Calculated properties

PtCo2PdNi4 (#47), -1% [100] uniaxial strain; EAM (force field); strain energy 0.339 meV atom⁻¹; uniaxial stress (tension positive) -0.885 GPa